{"compound": "Heusler ScCu2In", "space_group": "Fm-3m", "method": "r2SCAN+rVV10", "mass per unit volume [g/cm3]": 7.49, "decomposition energy (negative if stable) [meV per atom]": 8, "cohesive energy [eV atom⁻¹]": 4.14, "DOS at E_F [per eV per atom]": 0.35}
{"compound": "orthorhombic RbAg₂I₃", "space_group": "Cmcm", "method": "r2SCAN+rVV10", "mass per unit volume [g/cm3]": 5.00, "decomposition energy (negative if stable) [meV per atom]": 12, "cohesive energy [eV atom⁻¹]": 2.67}
{"compound": "tetragonal CeCo₉Ge₄", "space_group": "I4/mcm", "method": "r2SCAN", "mass per unit volume [g/cm3]": 8.63, "decomposition energy (negative if stable) [meV per atom]": 31, "cohesive energy [eV atom⁻¹]": 4.62, "DOS at E_F [per eV per atom]": 0.68}
{"compound": "triclinic LiCdBO₃", "space_group": "P1̄", "experiment": "density = 4.5 g/cm³ (α, triclinic)", "method": "r2SCAN", "mass per unit volume [g/cm3]": 4.50, "decomposition energy (negative if stable) [meV per atom]": -18, "cohesive energy [eV atom⁻¹]": 5.04}
{"compound": "orthorhombic TiFe₁₄Ga", "space_group": "Cmmm", "method": "r2SCAN", "mass per unit volume [g/cm3]": 7.76, "decomposition energy (negative if stable) [meV per atom]": 11, "cohesive energy [eV atom⁻¹]": 4.62, "DOS at E_F [per eV per atom]": 0.55}
{"compound": "monoclinic Sr₃CuRhO₆", "space_group": "C2/c", "method": "r2SCAN", "mass per unit volume [g/cm3]": 5.82, "decomposition energy (negative if stable) [meV per atom]": -5, "cohesive energy [eV atom⁻¹]": 5.02}
{"compound": "cubic Co₃ZnN", "space_group": "Pm3̄m", "method": "r2SCAN", "mass per unit volume [g/cm3]": 8.27, "decomposition energy (negative if stable) [meV per atom]": -24, "cohesive energy [eV atom⁻¹]": 4.14, "DOS at E_F [per eV per atom]": 0.50}
{"compound": "orthorhombic Pd₂Se", "space_group": "Pnma", "method": "r2SCAN", "mass per unit volume [g/cm3]": 9.70, "decomposition energy (negative if stable) [meV per atom]": 103, "cohesive energy [eV atom⁻¹]": 3.75, "DOS at E_F [per eV per atom]": 0.56}
{"compound": "La12Co6Al", "space_group": "Im-3", "method": "r2SCAN", "mass per unit volume [g/cm3]": 6.49, "decomposition energy (negative if stable) [meV per atom]": 71, "cohesive energy [eV atom⁻¹]": 4.20, "DOS at E_F [per eV per atom]": 0.82}
{"compound": "thortveitite-type Cd₂V₂O₇", "method": "r2SCAN", "mass per unit volume [g/cm3]": 4.71, "decomposition energy (negative if stable) [meV per atom]": -41, "cohesive energy [eV atom⁻¹]": 5.02}
{"compound": "tetragonal Fe₅GaGe₂", "space_group": "I4/mmm", "method": "r2SCAN", "mass per unit volume [g/cm3]": 7.98, "decomposition energy (negative if stable) [meV per atom]": 104, "cohesive energy [eV atom⁻¹]": 4.23, "DOS at E_F [per eV per atom]": 0.54}
{"compound": "monoclinic CrMnSi₂", "space_group": "P2₁", "method": "r2SCAN", "mass per unit volume [g/cm3]": 5.70, "decomposition energy (negative if stable) [meV per atom]": 42, "cohesive energy [eV atom⁻¹]": 4.27, "DOS at E_F [per eV per atom]": 0.20}
{"compound": "triclinic Fe₂Co₁₃", "space_group": "P1̄", "method": "r2SCAN", "mass per unit volume [g/cm3]": 8.87, "decomposition energy (negative if stable) [meV per atom]": 54, "cohesive energy [eV atom⁻¹]": 4.72, "DOS at E_F [per eV per atom]": 0.66}
{"compound": "rhombohedral La₇Mo₇O₃₀", "space_group": "R3̄", "method": "r2SCAN+U", "mass per unit volume [g/cm3]": 6.09, "decomposition energy (negative if stable) [meV per atom]": 1}
{"compound": "rhombohedral Al₄C₂SeS", "space_group": "R3m", "method": "r2SCAN", "mass per unit volume [g/cm3]": 3.06, "decomposition energy (negative if stable) [meV per atom]": -11, "cohesive energy [eV atom⁻¹]": 5.04}
{"compound": "Fe5Ni4", "space_group": "I4/mmm", "method": "r2SCAN", "mass per unit volume [g/cm3]": 8.43, "decomposition energy (negative if stable) [meV per atom]": 9, "cohesive energy [eV atom⁻¹]": 4.75, "DOS at E_F [per eV per atom]": 0.64}
{"compound": "β-KSiH₃", "method": "r2SCAN+rVV10", "mass per unit volume [g/cm3]": 1.51, "decomposition energy (negative if stable) [meV per atom]": 45, "cohesive energy [eV atom⁻¹]": 2.75}
{"compound": "A15 Mo₃Ge", "experiment": "density = 9.7 g/cm³ (cubic)", "method": "r2SCAN", "mass per unit volume [g/cm3]": 9.96, "decomposition energy (negative if stable) [meV per atom]": -85, "cohesive energy [eV atom⁻¹]": 5.35, "DOS at E_F [per eV per atom]": 0.46}
{"compound": "orthorhombic Mn₂FeGa", "space_group": "Imm2", "method": "r2SCAN", "mass per unit volume [g/cm3]": 7.51, "decomposition energy (negative if stable) [meV per atom]": 36, "cohesive energy [eV atom⁻¹]": 3.61, "DOS at E_F [per eV per atom]": 0.45}
{"compound": "tetragonal Fe₄Al₃Si", "space_group": "P4/mmm", "system": "no spin", "method": "r2SCAN", "mass per unit volume [g/cm3]": 6.20, "cohesive energy [eV atom⁻¹]": 4.42, "DOS at E_F [per eV per atom]": 1.104}
{"compound": "hexagonal Nb₇Ru₆B₈", "space_group": "P6/m", "method": "r2SCAN", "mass per unit volume [g/cm3]": 9.08, "decomposition energy (negative if stable) [meV per atom]": -24, "cohesive energy [eV atom⁻¹]": 6.97, "DOS at E_F [per eV per atom]": 0.39}
{"compound": "triclinic Ca₃LaCr₂Ti₂O₁₂", "space_group": "P1", "method": "r2SCAN", "mass per unit volume [g/cm3]": 4.85, "decomposition energy (negative if stable) [meV per atom]": 7, "cohesive energy [eV atom⁻¹]": 6.22}
{"compound": "rhombohedral Ni₃AlO₆", "space_group": "R3", "method": "r2SCAN", "mass per unit volume [g/cm3]": 5.61, "cohesive energy [eV atom⁻¹]": 5.05, "DOS at E_F [per eV per atom]": 0.39}
{"compound": "triclinic Ca₃Al₃N₅", "space_group": "P1̄", "method": "r2SCAN", "mass per unit volume [g/cm3]": 3.10, "decomposition energy (negative if stable) [meV per atom]": -6, "cohesive energy [eV atom⁻¹]": 5.12}